First-principles data

As2Se3 glass, reaction As-Se + NH3 → As-NH2 + H-Se of one molecule with one As-Se bond, one bond selected for low ETS, r = 2.46 Å, CN(attacked As) = 3 Se, CN(leaving Se) = 2 As, θ(As–Se–As) = 91° by r2SCAN+rVV10 (remark: barely checked against measurements; a learned potential made the glass; probably about 0.2 eV too low, to judge by coupled cluster on molecules) → transition state energy ETS (referenced to the free gas and pristine glass) 0.69 eV, activation barrier ΔE‡ referenced to the molecule's most stable precursor state at the bond 0.99 eV
fluorinated wurtzite ZnO (10-10) surface with an F coverage of 11.9 nm⁻², ligand transfer F* + ZrCl4 → Cl* + ZrFCl3, which hands Cl to a top Zn atom (originally bonded to 4 F and 1 O), surface area of 1.34 nm² per cell by r2SCAN+rVV10 (remark: this method missed its lab check on barriers; a higher saddle may lie on the way; the surface is metastable, as it has a lower form) → transition-state energy relative to the separated reactants -1.92 eV, backward barrier from the adsorbed product state 0.56 eV
amorphous HfO2, reaction Hf-O + H2S → Hf-SH + H-O of one molecule with one Hf-O bond, at one 2.01 Å bond picked as typical, with the attacked Hf bonded to 5 O, and the leaving O to 3 Hf at angles of 104° and 137° to the bond by r2SCAN on r2SCAN+rVV10 geometries (remark: barely checked against measurements; a learned potential made the glass; other bonds change too; probably about 0.2 eV too low, to judge by coupled cluster on molecules; the search is unsure in glasses with a metal; the attacked bond doesn't fully break) → transition state energy ETS (referenced to the free gas and pristine glass) 5.29 eV, activation barrier ΔE‡ referenced to the molecule's most stable precursor state at the bond 0.16 eV
β-Si3N4(0001) (θ_F = 6.0 nm⁻², θ_NH = 6.0 nm⁻²), etch step (*N)2(*NH)SiF + Cl(g) → (*N)2SiClF + *NH• (Cl• breaking the Si-N back bond (to *NH), from the Si side), surface area of 1.50 nm² per cell by HSE06-D3(BJ)//r2SCAN+rVV10 with a ωB97M-V cluster correction (remark: r2SCAN+rVV10 missed its lab check on barriers; a higher saddle may lie on the way; a lower path may exist; any barrier to the etchant's arrival is left out; semilocal DFT tends to lower or remove radicals' barriers; the saddle covers only a later part of the step; the saddle may be that of another motion; without the halogen atom's spin-orbit coupling) → transition-state energy relative to the separated reactants 4.35 eV
Si(100)-(2×1):Cl with one Cl on each dimer atom, etch step (*Ge)2(*SiCl)SiCl + Cl(g) → (*Ge)(*SiCl)SiCl2 + *Ge• (Cl• breaking the Si-Ge back bond, from the Si side; Ge in place of two of the site's Si neighbours), surface area of 1.18 nm² per cell by HSE06-D3(BJ)//r2SCAN+rVV10 (remark: this method missed its lab check on barriers; semilocal DFT tends to lower or remove radicals' barriers; the saddle covers only part of the step; the saddle may be that of another motion; without the halogen atom's spin-orbit coupling) → transition-state energy relative to the separated reactants -0.17 eV
BPSG (Si28B6P4O75 model, Si:B:P = 14:3:2), reaction Si-O + CH3OH → Si-OCH3 + H-O of one molecule with one Si-O bond, site selected as typical, Si–O distance 1.6 Å, first shell of 4 O for the attacked Si and 2 Si for the leaving O, Si–O–Si = 138° by r2SCAN+rVV10 (remark: barely checked against measurements; the glass is a bond-switching model; probably about 0.2 eV too low, to judge by coupled cluster on molecules; a higher saddle may lie on the way) → transition state energy ETS (referenced to the free gas and pristine glass) 1.68 eV, activation barrier ΔE‡ referenced to the molecule's most stable precursor state at the bond 1.59 eV
GeSe2 glass, reaction Se-Se + CH3OH → Se-OCH3 + H-Se of one molecule with one Se-Se bond, typical homopolar bond of 2.34 Å, target Se with 1 Se and 1 Ge neighbours, departing Se with 1 Se and 1 Ge neighbours, making 98° with the bond by PBE0-D3(BJ) on r2SCAN+rVV10 geometries (remark: barely checked against measurements; a learned potential made the glass; other bonds change too; probably about 0.2 eV too low, to judge by coupled cluster on molecules; counted from a lower form of the glass) → transition state energy ETS (referenced to the free gas and pristine glass) 1.84 eV
amorphous SiBCN network in which 8% of the atoms are hydrogen (simulation cell Si28B24N54C8H10), reaction Si-C + CH3OH → Si-OCH3 + H-C of one molecule with one Si-C bond, at a typical Si–C linkage of 1.9 Å, target Si bonded to 2 N and 2 C, leaving C to 2 B and 2 Si, with Si–C–X angles of 95°, 115° and 130° by rev-vdW-DF2 on r2SCAN+rVV10 geometries (remark: barely checked against measurements; the glass is a bond-switching model; other bonds change too; this glass's gap and easiest reactions may be those of defects; probably about 0.2 eV too low, to judge by coupled cluster on molecules; the attacked bond doesn't fully break) → transition state energy ETS (referenced to the free gas and pristine glass) 3.15 eV
Ta2O5 glass, reaction Ta-O + CH3OH → Ta-OCH3 + H-O of one molecule with one Ta-O bond, at a typical 2.11 Å bond making Ta–O–Ta angles of 104° and 127°, target Ta bonded to 6 O, leaving O to 3 Ta by rev-vdW-DF2 on r2SCAN+rVV10 geometries (remark: barely checked against measurements; a learned potential made the glass; other bonds change too; probably about 0.2 eV too low, to judge by coupled cluster on molecules; the search is unsure in glasses with a metal; the attacked bond doesn't fully break; includes a lasting rearrangement of the glass) → transition state energy ETS (referenced to the free gas and pristine glass) 2.22 eV
α-quartz SiO2(10-10) with 7.6 vicinal silanols per 100 Å², etch step (*O)SiF3 + HF(g) + NH3(g) → *OH + NH3(g) + SiF4(g) (HF breaking the last Si-O back bond, with NH3 as the proton's relay; once the site has reacted with 2 HF), simulation cell of 1.31 nm² by HSE06-D3(BJ)//r2SCAN+rVV10 with a CCSD(T) cluster correction (remark: r2SCAN+rVV10 missed its lab check on barriers; a higher saddle may lie on the way) → transition-state energy relative to the separated reactants -0.02 eV, backward barrier from the surface-bound products 0.99 eV
GeSe glass, reaction Ge-Ge + H2S → Ge-SH + H-Ge of one molecule with one Ge-Ge bond, mean from a sample of 3 typical bonds by r2SCAN on r2SCAN+rVV10 geometries (remark: barely checked against measurements; a learned potential made the glass; probably about 0.2 eV too low, to judge by coupled cluster on molecules; many such bonds gave no path; at some sites the attacked bond doesn't fully break; at some sites it includes a lasting rearrangement of the glass) → transition state energy ETS (referenced to the free gas and pristine glass) 1.95 eV
fluorinated (111) surface of cubic bixbyite Y2O3, 3.1 F atoms/nm², ligand transfer F* + SiHCl(CH3)2 → Cl* + SiHF(CH3)2, which hands Cl to a top Y atom (originally bonded to 3 O and 3 F), surface area of 1.94 nm² per cell by ωB97M-V//r2SCAN+rVV10 (remark: r2SCAN+rVV10 missed its lab check on barriers) → transition-state energy relative to the separated reactants 0.37 eV, backward barrier from the adsorbed product state 1.61 eV
HfSiO4 glass, reaction Si-O + CH3OH → Si-OCH3 + H-O of one molecule with one Si-O bond, one representative bond, r = 1.63 Å, attacked atom Si (neighbors O ×4), leaving atom O (neighbors Si ×1, Hf ×1, bond angle 137°) by r2SCAN on r2SCAN+rVV10 geometries (remark: barely checked against measurements; a learned potential made the glass; other bonds change too; probably about 0.2 eV too low, to judge by coupled cluster on molecules; the search is unsure in glasses with a metal; the highest of 2 saddles; the attacked bond doesn't fully break; a higher saddle may lie on the way) → transition state energy ETS (referenced to the free gas and pristine glass) 2.47 eV
La2Hf2O7 glass, reaction La-O + NH3 → La-NH2 + H-O of one molecule with one La-O bond, for one 2.57 Å bond chosen as representative, with 6 O around the La under attack and 4 La around the leaving O, at 97°, 98° and 146° to the bond by r2SCAN+rVV10 (remark: barely checked against measurements; a learned potential made the glass; other bonds change too; probably about 0.2 eV too low, to judge by coupled cluster on molecules; the search is unsure in glasses with a metal; the attacked bond doesn't fully break; a higher saddle may lie on the way) → transition state energy ETS (referenced to the free gas and pristine glass) 1.68 eV
bridged organosilica glass (SiCOH) with 25% CH2 and 75% O bridges (simulated as Si32C16O48H32), reaction Si-O + CH3OH → Si-OCH3 + H-O of one molecule with one Si-O bond, min. found across such bonds by PBE0-D3(BJ) on r2SCAN+rVV10 geometries (remark: barely checked against measurements; the glass is a bond-switching model; probably about 0.2 eV too low, to judge by coupled cluster on molecules) → transition state energy ETS (referenced to the free gas and pristine glass) 0.85 eV
Ta3N5 glass, reaction Ta-N + NH3 → Ta-NH2 + H-N of one molecule with one Ta-N bond, min. found across such bonds by PBE0-D3(BJ) on r2SCAN+rVV10 geometries (remark: barely checked against measurements; a learned potential made the glass; probably about 0.2 eV too low, to judge by coupled cluster on molecules; the search is unsure in glasses with a metal; the molecule may have easier ways to react; the attacked bond doesn't fully break) → transition state energy ETS (referenced to the free gas and pristine glass) 0.17 eV
Al3O3N glass, reaction Al-O + HBr → Al-Br + H-O of one molecule with one Al-O bond, one representative 1.76 Å bond, attacked Al coordinated by 2 O and 2 N, leaving O by 3 Al at 93° and 137° to that bond by r2SCAN on r2SCAN+rVV10 geometries (remark: barely checked against measurements; a learned potential made the glass; other bonds change too; probably about 0.2 eV too low, to judge by coupled cluster on molecules; the search is unsure in glasses with a metal; the attacked bond doesn't fully break) → transition state energy ETS (referenced to the free gas and pristine glass) 5.13 eV, activation barrier ΔE‡ referenced to the molecule's most stable precursor state at the bond 0.19 eV
SnO2 glass, reaction Sn-O + CH3OH → Sn-OCH3 + H-O of one molecule with one Sn-O bond, one site selected for a low-lying product, d(Sn–O) = 2.09 Å, ∠Sn–O–Sn = 106° and 124° involving this bond, attacked Sn with 6 O neighbors, leaving O with 3 Sn by r2SCAN+rVV10 (remark: barely checked against measurements; a learned potential made the glass; probably about 0.2 eV too low, to judge by coupled cluster on molecules; the search is unsure in glasses with a metal; a higher saddle may lie on the way) → transition state energy ETS (referenced to the free gas and pristine glass) 1.58 eV
Si40C44H60 model of a-SiC:H at 42 at% H, reaction Si-C + CH3OH → Si-OCH3 + H-C of one molecule with one Si-C bond, at a representative 1.89 Å Si–C bond, with the attacked Si coordinated by 4 C, and the leaving C by 2 H and 2 Si at 105°, 107° and 115° to that bond by r2SCAN on r2SCAN+rVV10 geometries (remark: barely checked against measurements; the glass is a bond-switching model; probably about 0.2 eV too low, to judge by coupled cluster on molecules; the highest of 2 saddles; a higher saddle may lie on the way) → transition state energy ETS (referenced to the free gas and pristine glass) 3.71 eV, activation barrier ΔE‡ referenced to the molecule's most stable precursor state at the bond 3.22 eV
amorphous Si2N2O, reaction Si-O + CH3OH → Si-OCH3 + H-O of one molecule with one Si-O bond, at one 1.64 Å bond picked as typical, with the attacked Si bonded to 1 O and 3 N, and the leaving O to 2 Si at an angle of 114° to the bond by r2SCAN+rVV10 (remark: barely checked against measurements; a learned potential made the glass; probably about 0.2 eV too low, to judge by coupled cluster on molecules; the attacked bond doesn't fully break; a higher saddle may lie on the way) → transition state energy ETS (referenced to the free gas and pristine glass) 3.27 eV
glassy SiO_x at x = 1.5 (Si44O66 structural model), reaction Si-O + NH3 → Si-NH2 + H-O of one molecule with one Si-O bond, site selected as typical, Si–O distance 1.63 Å, first shell of 4 O for the attacked Si and 2 Si for the leaving O, Si–O–Si = 156° by r2SCAN on r2SCAN+rVV10 geometries (remark: barely checked against measurements; the glass is a bond-switching model; probably about 0.2 eV too low, to judge by coupled cluster on molecules) → transition state energy ETS (referenced to the free gas and pristine glass) 1.92 eV, activation barrier ΔE‡ referenced to the molecule's most stable precursor state at the bond 2.07 eV
hydrogenated amorphous carbon with 36 atomic percent hydrogen (simulated as C96H54), reaction C-C + HBr → C-Br + H-C of one molecule with one C-C bond, at one 1.58 Å bond picked for a low transition state, with the attacked C bonded to 4 C, and the leaving C to 1 H and 2 C at angles of 110° and 125° to the bond by r2SCAN on r2SCAN+rVV10 geometries (remark: barely checked against measurements; the glass is a bond-switching model; probably about 0.2 eV too low, to judge by coupled cluster on molecules; a higher saddle may lie on the way) → transition state energy ETS (referenced to the free gas and pristine glass) 0.68 eV
Nb2O5 glass, reaction Nb-O + HF → Nb-F + H-O of one molecule with one Nb-O bond, mean from a sample of 3 typical bonds by r2SCAN on r2SCAN+rVV10 geometries (remark: barely checked against measurements; a learned potential made the glass; probably about 0.2 eV too low, to judge by coupled cluster on molecules; the search is unsure in glasses with a metal; many such bonds gave no path; at some sites the attacked bond doesn't fully break; at some sites a higher saddle may lie on the way) → transition state energy ETS (referenced to the free gas and pristine glass) 0.42 eV
organosilicate glass (SiCOH) with one methyl group to three Si (modelled as Si30C10O55H30), reaction Si-O + HBr → Si-Br + H-O of one molecule with one Si-O bond, at one 1.65 Å bond picked for a low transition state, with the attacked Si bonded to 3 O and 1 C, and the leaving O to 2 Si at an angle of 122° to the bond by r2SCAN on r2SCAN+rVV10 geometries (remark: barely checked against measurements; the glass is a bond-switching model; probably about 0.2 eV too low, to judge by coupled cluster on molecules) → transition state energy ETS (referenced to the free gas and pristine glass) 1.01 eV, activation barrier ΔE‡ referenced to the molecule's most stable precursor state at the bond 1.23 eV